[HSE06] monoclinic Al7Cu6Co [#10], +1.5% (001) biaxial strain: mean atomic volume = 13.0 Å^3/atom
[HSE06] monoclinic Tl3AgNa2S6 [#12], +0.75% (001) biaxial strain: mean atomic volume = 21.9 Å^3/atom